DFT results

compound	symmetry	theory	Wannier exciton Bohr radius a_X [Å]	Wannier–Mott exciton Rydberg energy Ry* [eV]
TlCl	Cmmm	the Wannier-Mott model (on r2SCAN's masses and permittivity)	11.8	0.134
Cd₂AsCl₂	C2/m	the Wannier-Mott model (on r2SCAN's masses and permittivity)	9.7	0.143
HgBe2S3	Cmc21	the Wannier-Mott model (on r2SCAN's masses and permittivity)	13.6	0.087
BiBr₂Cl	Cmcm	the Wannier-Mott model (on r2SCAN's masses and permittivity)	9.4	0.132
TlH₃S₂	Pmma	the Wannier-Mott model (on r2SCAN's masses and permittivity)	12.1	0.143
Ac₂SnCl₂	P3̄m1	the Wannier-Mott model (on r2SCAN's masses and permittivity)	19.3	0.043
Zn4AsTe2Br	I-4	the Wannier-Mott model (on r2SCAN's masses and permittivity)	40.3	0.025
CsGe₂Br₅	Cm	the Wannier-Mott model (on r2SCAN's masses and permittivity)	16.4	0.082
HgZn3O4	C2	the Wannier-Mott model (on r2SCAN's masses and permittivity)	11.2	0.126
NaZn4AsTe3	P63mc	the Wannier-Mott model (on r2SCAN's masses and permittivity)	54.5	0.016
beta-magnesium arsenide	-	the Wannier-Mott model (on r2SCAN's masses and permittivity)	56.2	0.014
Sr₂Mg₇As₆	P2/m	the Wannier-Mott model (on r2SCAN's masses and permittivity)	22.5	0.043
mercuric bromide (HgBr₂)	I4̄2d	the Wannier-Mott model (on r2SCAN's masses and permittivity)	10.7	0.154
CuGaS2	Cm	the Wannier-Mott model (on r2SCAN's masses and permittivity)	33.1	0.028
CaHF	P4/nmm	the Wannier-Mott model (on r2SCAN's masses and permittivity)	3.8	0.669
Cu₂MgGeTe₄	Pmn2₁	the Wannier-Mott model (on r2SCAN's masses and permittivity)	73.2	0.009